| compound | case | theory | remark | base-10 logarithm of the per-site net rate in s⁻¹ at 150 °C, assuming no competing reactions | base-10 logarithm of the per-site net rate in s⁻¹ at 250 °C, assuming no competing reactions | base-10 logarithm of the per-site net rate in s⁻¹ at 350 °C, assuming no competing reactions | base-10 logarithm of the per-site net rate in s⁻¹ at 450 °C, assuming no competing reactions |
|---|---|---|---|---|---|---|---|
| amorphous HfO$_2$ (6.7 OH·nm⁻²) following chemisorption of Mo(cht)(CO)$_3$ as Mo(cht)(CO)$_2$* + CO | reaction Mo(cht)(CO)2* + H2 → MoH(cht)(CO)2* + H* (with that H on an atom that held the fragment, with further changes of bonds), 1.19 nm² cell, gas at 10 Pa | transition-state theory on rev-vdW-DF2//r²SCAN+rVV10 | not checked against measurements; one patch of a glass that a learned potential made; other bonds change too; the precursor's own reaction is doubtful; the product can fall back, so it assumes a further step that takes 1 s; the reference surface relaxed to a lower form; the saddle may be that of another motion; the surface rearranged as it relaxed; with estimated vibrations | -16.3 | -15.2 | -14.5 | -14.0 |